Computed values

YCuS2 (Pnma), (100) surface, 19.9 Å film by PBEsol -> valence band maximum below the vacuum level 5.45 eV
Ti3Se5Te (P31m) by HSE06+D3(BJ) -> density of states N(E) averaged over approximately EF ± 0.4 eV 0.194 states/eV per atom
FeF2 (Pbcn), (001) slab, film thickness 9.8 Å by HSE06 (remark: not the ground state) -> total magnetic moment per atom 1.33 Bohr magnetons per atom
LuLiRb2Cl6 (Fm-3m), Se_Cl, 16.7% Se doping by mBJ -> net spin magnetization integrated over the cell 1 μ_B, largest atomic spin magnetic moment 0.646 μ_B
ZnCN2 (R-3m) by G0W0+BSE -> BSE refractive index at 589 nm 2.095
Au3Ba2Si (Pmm2), V_Au^0 (next to 2 Si), relative to the pure elements, supercell of 24 atoms by HSE06 (remark: doubtful: it includes the strain energy of another functional's geometry) -> formation energy 1.64 eV
CrAgTe2 (R-3m), (10-10) slab, film thickness 5.7 Å by r2SCAN -> total magnetic moment per atom 0.84 Bohr magnetons per atom
V2AlC MAX phase (P63/mmc), neutral V-on-Al antisite, 32-atom cell by r2SCAN -> mean radial shift ⟨Δr⟩ of the defect's first neighbours (negative if inward) 0.003 Å, largest displacement magnitude among host-lattice atoms 0.026 Å